Within hybrid DFT (HSE06), a substitutional Al impurity at the B site complexed with a B antisite on the N site in h-boron nitride (space group P63/mmc) (at the measured lattice, charge +1, spin 1/2, about Cs symmetry, nucleus: B with 2 B at 1.59 to 1.60 Å, part of the defect and with the most spin) (remark: in a test radical the isotropic part was over 25% off the all-electron value) is found to have an isotropic component of the boron-11 hyperfine interaction of 195 MHz and a dipolar hyperfine coupling T of ¹¹B (A∥ = a_iso + 2T) of 28.7 MHz.